Computed values

When BaPbTi₂O₆ [Pmm2] ((100) biaxial strain, ε = +3%) is calculated with DFT (r2SCAN) (remark: doubtful: it relaxed to a cell whose proportions differ from the given one's by over 8%), the E(ε) − E(0) is 11.24 meV atom⁻¹ and the average of the two in-plane principal stresses (tension taken as positive) is 4.467 GPa. We ran DFT-PBEsol on Cs₂Ge₂Br₃I₃ [Cm] ((001) biaxial strain, ε = -1.2%) (remark: doubtful) and found that its E(ε) − E(0) is 1.480 meV atom⁻¹. We ran SevenNet-l3i5 (machine-learned potential) on BaLaFe₂O₆ [Fm-3m] (-3% axial strain along [111] at fixed cross-section) and found that its E(ε) − E(0) is 8.235 meV atom⁻¹ and its uniaxial tensile stress (negative in compression) is -7.190 GPa. When Zn2SnSiO6 [R3] (-1.2% biaxial strain in the (0001) plane) is calculated with MACE-MPA-0 (machine-learned potential), the E(ε) − E(0) is 3.787 meV atom⁻¹ and the average of the two in-plane principal stresses (tension taken as positive) is -4.779 GPa. When SiGe [Ama2] (+1.6% uniaxial strain along [100]) is calculated with GFN1-xTB (tight binding), the E(ε) − E(0) is 1.882 meV atom⁻¹ and the uniaxial tensile stress (negative in compression) is 1.627 GPa. We ran DFT-PBE on NbBi [I4₁md] ((001) biaxial strain, ε = -1.6%) and found that its E(ε) − E(0) is 6.287 meV atom⁻¹ and its average of the two in-plane principal stresses (tension taken as positive) is -2.251 GPa. When Hf2TiN3 [Immm] (+3% biaxial strain in the (010) plane, other dimensions held) is calculated with PET-MAD-S 1.6 (machine-learned potential), the E(ε) − E(0) is 32.45 meV atom⁻¹ and the average of the two in-plane principal stresses (tension taken as positive) is 14.31 GPa. We ran MACE-MPA-0 (machine-learned potential) on HfZrTi₂S₈ [Cmm2] ((001) biaxial strain, ε = +1%) and found that its E(ε) − E(0) is 1.765 meV atom⁻¹ and its average of the two in-plane principal stresses (tension taken as positive) is 1.319 GPa. When MgCd₂SeTe₂ [P3m1] (uniaxially strained by -2.4% along [1-100]) is calculated with BLYP, the E(ε) − E(0) is 2.581 meV atom⁻¹ and the uniaxial tensile stress (negative in compression) is -0.943 GPa. We ran PET-OMat-S (machine-learned potential) on CeCu₂SiGe [I4mm] (+1.6% biaxial strain in (100), no Poisson relaxation) and found that its E(ε) − E(0) is 6.403 meV atom⁻¹ and its average of the two in-plane principal stresses (tension taken as positive) is 3.632 GPa. We ran MACE-MPA-0 (machine-learned potential) on Pb₂TiSnO₆ [P4mm] (+2% biaxial strain in (001), no Poisson relaxation) and found that its E(ε) − E(0) is 9.964 meV atom⁻¹ and its average of the two in-plane principal stresses (tension taken as positive) is 5.548 GPa. When BiIn3O6 [R3] (+1% biaxial strain in the (11-20) plane) is calculated with MACE-MPA-0 (machine-learned potential), the E(ε) − E(0) is 1.534 meV atom⁻¹ and the average of the two in-plane principal stresses (tension taken as positive) is 1.728 GPa. We ran DFT-PBE on beta-trigermanium tetranitride (uniaxially strained by -1% along [0001]) and found that its E(ε) − E(0) is 1.498 meV atom⁻¹ and its uniaxial tensile stress (negative in compression) is -3.650 GPa. We ran Stillinger-Weber (force field) on 8H-zinc(II) sulfide ((0001) biaxial strain, ε = -2%) and found that its E(ε) − E(0) is 6.528 meV atom⁻¹ and its average of the two in-plane principal stresses (tension taken as positive) is -3.062 GPa. When Co₂Ni₂SiGe [Pm] (+1.5% axial strain along [001] at fixed cross-section) is calculated with DFT-PBEsol, the E(ε) − E(0) is 2.588 meV atom⁻¹ and the uniaxial tensile stress (negative in compression) is 4.918 GPa. When PdAuSn₈ [C222] ((010) biaxial strain, ε = -0.8%) is calculated with rSCAN (remark: doubtful), the E(ε) − E(0) is 0.931 meV atom⁻¹.